Pt (Fm-3m), W substituting for Pt at the unstable stacking fault for 1/6[11-2] slip on (111) | r²SCAN (remark: not checked against measurements; the reference site may not be converged) | segregation energy (on the site nearest the fault plane, negative if bound) -0.028 eV | segregation energy (on the lowest site near the fault, negative if bound) -0.045 eV | change in the fault energy per 1% of sites (estimated for a dilute random solution) -5.3 mJ/m²
RuAl (Pm-3m), Ta on Ru's site at the antiphase boundary on (110), with a shift of 1/2[1-11], after sliding sideways from the ideal structure | PBEsol on r2SCAN geometries (remark: not checked against measurements; the reference site may not be converged) | segregation energy (on the site nearest the fault plane, negative if bound) -0.140 eV | segregation energy (on the site near the fault that is lowest in r2SCAN, but not in this method, negative if bound) -0.040 eV